Compound, Symmetry, Method, Magnetization M [μ_B/atom]
CoBO3, R-3c, r2SCANh, 0.00
Hf2NH, P-3m1, PBEsol, 0.00
BiCu2Y5, I4/mcm, r2SCAN, 0.00
Fe7Ge3S13, Cc, r2SCAN, 0.17
RbSnSb, P63mc, HSE06, 0.00
Mg6Ge2C3, C2/m, HSE06, 0.00
Ba3CdCo2O6, C2, r2SCAN+U, 0.00
rubidium metatitanate (Rb2TiO3), Cmce, r2SCAN+U, 0.00